At the DFT (PBE) level, Sc2InAl3N6 (Amm2, #38) shows a hole mass (harmonic mean over directions) of 0.578 m_e. According to MACE-MPA-0 (machine-learned potential), RuTeSe (Pmn2_1, #31) has a shear modulus (Hill average) of 68.53 GPa, a Young's modulus (Hill average) of 176.1 GPa, a Poisson's ratio (Hill average) of 0.285, a longitudinal speed of sound in a polycrystal of 5.319 km/s, a transverse speed of sound in a polycrystal of 2.917 km/s and an elastic Debye temperature of 350.1 K. At the SevenNet-l3i5 (machine-learned potential) level, Sc6NiTe2 (P-62m, #189) shows a formation energy of -0.70 eV per atom. According to DFT (r2SCAN), BiOBr (Pnma) (+0.75% biaxial strain in the (001) plane) has an electron effective mass of 0.60 electron masses. At the r²SCAN+D3(BJ) level, cubic spinel germanium nitride shows a mean electronic relative permittivity of 6.357. At the DFT (PBE) level, AgGaSi (F-43m, #216) shows a lowest optical phonon at the zone centre (negative if imaginary) of 103.8 cm⁻¹. According to DFT (PBE), ZrHfO4 (Pmmn) has an electron effective mass of 0.97 electron masses. According to PET-OMat-S (machine-learned potential), ordered CdS0.5Se0.5 (R-3m, #166) has a formation energy of -0.49 eV per atom. At the DFT (PBE) level, Sr2PbSnO6 (C2/m, #12) (+4.5% biaxial strain parallel to (001), zero out-of-plane strain) shows an energy relative to the unstrained cell of 41.49 meV/atom and a mean in-plane stress, positive in tension of 9.218 GPa. At the rev-vdW-DF2 level, 1T-titanium diselenide (+2% biaxial strain parallel to (0001), zero out-of-plane strain) shows a mean Fermi velocity of 3.243 10⁵ m/s, an energy relative to the unstrained cell of 6.827 meV/atom and a mean in-plane stress, positive in tension of 2.682 GPa. At the DFT (PBE) level, an isolated sheet of HfSn3S4Se4 shows a theoretical smallest direct gap of 0.838 eV. According to DFT (r2SCAN), GeSi9 (R3m) (remark: doubtful: the k-points may have missed a band edge, or a crossing of bands) has an electron effective mass of 0.27 electron masses.